Simulation summary

At the LAK on r²SCAN geometries level, an O atom (bonded to 4 Zn; 3.64 Å from the defect) at interstitial H (charge -1; as H on metal; nearest metals Zn at 1.8 Å, In at 1.8 Å, In at 2.6 Å, In at 3.2 Å and Ga at 3.3 Å) in InGaZnO₄ (amorphous) (remark: such values missed their lab check; a learned potential made the glass; usually not the lowest form at this charge; includes a lasting rearrangement of the glass) shows a NQCC C_Q for ¹⁷O of 2.84 MHz.